Simulation summary

Calculations on a (112̄0)-oriented surface of Nb₂CN (P3m1) (t_film = 4.9 Å) with DFT (PBE) yield an electron work function of 3.9 eV.
Calculations on a (110)-oriented surface of fct FePt (t_film = 5.7 Å) with DFT (PBEsol) yield an electron work function of 5.1 eV.
Calculations on a (112̄0)-oriented surface of TiWTaC₃ (titanium tungsten tantalum carbide) (P3m1) (t_film = 4.6 Å) with DFT (PBEsol) yield an electron work function of 4.3 eV.
Calculations on a (101̄0)-oriented surface of Ti-Ga compound Ti₂Ga (P6₃/mmc) (t_film = 15.5 Å) with DFT (PBEsol) yield an electron work function of 3.9 eV.
With DFT-LDA, we obtain for a (111)-oriented slab of Pd (thickness ~11 Å, Au replacing the outermost Pd atoms) an electron work function of 5.6 eV.
Calculations on a (001)-oriented surface of PtCo₂Si₆ (platinum cobalt silicide) (Immm) (t_film = 11.5 Å) with r2SCAN meta-GGA yield an electron work function of 5.0 eV.
With DFT (PBEsol), we obtain for a (101)-oriented surface of KFe₂As₂ (potassium iron arsenide) (I4/mmm) (t_film = 3.6 Å) an electron work function of 4.3 eV.
With DFT (PBEsol), we obtain for the (100) surface of Ga2Al3Sb5 (Imm2) (6.5 Å film) (remark: doubtful) an electron work function of 4.8 eV.
With optB88-vdW, we obtain for an atomically thin sheet of 2H-NbS₂ (P6₃/mmc) (N = 4 layers) an electron work function of 6.4 eV.
With DFT-LDA, we obtain for the (001) surface of ReSTe (F-43m) (5.0 Å film) an electron work function of 4.9 eV.
With DFT (PBE), we obtain for a (100)-oriented surface of ordered Ta₀.₈Nb₀.₂C (C2/m) (t_film = 13.7 Å) an electron work function of 4.2 eV.
Calculations on a (110)-oriented surface of half-Heusler MgPtSb (F4̄3m) (t_film = 4.5 Å) with DFT (PBE) yield an electron work function of 4.2 eV.